Calculated properties

compound; space group; functional; result
Ta4AuGaC2; P-6m2; r²SCAN; "n(Ta 5d) per atom summed over filled states 3.9; occupied Ta 5d band center relative to the Fermi level -3.68 eV; n(Au 5d) per atom summed over filled states 9.5; occupied Au 5d band center relative to the Fermi level -5.06 eV; n(Ga 4s) per atom summed over filled states 1.1; occupied Ga 4s band center relative to the Fermi level -6.96 eV"
RbLi2NbS4; I-42m; HSE; theoretical E_gap 3.07 eV
Y4CoCr3O12; P-1; r2SCAN+U; "B/G ratio 1.95; longitudinal sound velocity v_L 7.66 km s⁻¹; shear-wave speed c_s 4.23 km s⁻¹; mean sound speed 4.71 km s⁻¹; Debye temperature (Θ_D) 635 K; minimum lattice thermal conductivity 1.8 W/mK"
Cd2OS; Pnma; r2SCAN shifted to the HSE06 gap; "refractive index at 589 nm for light polarized along a 2.56; index of refraction for b-polarized light (589 nm) 2.50; RI at 589 nm (along c) 2.72"
BaSrNF; R3m; r²SCAN; "B/G ratio 2.62; longitudinal sound velocity v_L 3.85 km s⁻¹; shear-wave speed c_s 1.94 km s⁻¹; mean sound speed 2.17 km s⁻¹; Debye temperature (Θ_D) 235 K; minimum lattice thermal conductivity 0.57 W/mK"
GaSiSe3; C2/m; HSE; theoretical E_gap 2.08 eV
Na2MgSn; P63/mmc; r²SCAN; "E_above_hull 0.0 meV atom⁻¹; E_coh per atom 2.07 eV per atom; ρ 2.85 g cm⁻³; formation enthalpy with spin-orbit coupling -0.285 eV per atom"
Hg2As2O7; P-1; r²SCAN; theoretical E_gap 1.21 eV
ScRuRh2B; P4/mmm; r²SCAN; "bare plasma frequency ω_pl 4.16 eV; root mean square (RMS) electron velocity on the Fermi surface 4.55 ×10⁵ m/s; ρ_0 × λ 13.4 ×10⁻¹⁶ Ω m²; ω_p,min 3.79 eV; maximum plasma frequency 4.83 eV; resistivity × MFP along the best axis 10.3 ×10⁻¹⁶ Ω m²"
CaLa2Au; Cmcm; r²SCAN; "ε_2 at 0.5 eV excluding the intraband (Drude) term 56; ε_2 at 0.75 eV excluding the intraband (Drude) term 52; ε_2 at 1 eV excluding the intraband (Drude) term 44; ε_2 at 1.25 eV excluding the intraband (Drude) term 31; ε_2 at 1.5 eV excluding the intraband (Drude) term 26; ε_2 at 2 eV excluding the intraband (Drude) term 17"
Ba2Sc2O5; Pnma; r²SCAN; m_e* 0.74 m_0
LaPdGa2Al; I-4m2; r²SCAN; "real part ε_1 of the complex permittivity for 633 nm light 0.90; optical dielectric constant (imaginary part, 633 nm) 17"